DFT results

Formula; System; Theory; Remark; Result
ZnSnO3 (amorphous); reaction Sn-O + NH3 → Sn-NH2 + H-O of one molecule with one Sn-O bond, at one 2.03 Å bond picked as typical, with the attacked Sn bonded to 6 O, and the leaving O to 1 Zn and 2 Sn at angles of 106° and 128° to the bond; r²SCAN+rVV10; "a learned potential made the glass; other bonds change too; rough, as the saddle's unstable mode wasn't resolved; the energy may include a settling of the glass; a higher saddle may lie on the way"; change in zero-point energy from the isolated gas molecule and empty glass to the transition state 0.10 eV
amorphous In-Ga-Zn oxide (In:Ga:Zn = 2:1:3); "O atom (bonded to 3 Zn; 3.03 Å from the defect) at an O vacancy holding one H (charge -1; as H on metal; the missing O was bonded to 2 In and 2 Zn; nearest metals Zn at 1.5 Å, In at 1.7 Å, Zn at 2.1 Å, In at 2.5 Å and In at 3.5 Å)"; DFT (r2SCAN); "such values missed their lab check; a learned potential made the glass; it may ionize in a larger cell; metals trap two of the electrons, and in HSE06 such forms are almost never as stable as charge +1"; "¹⁷O quadrupole coupling constant (C_Q) 4.63 MHz; EFG asymmetry parameter η 0.43"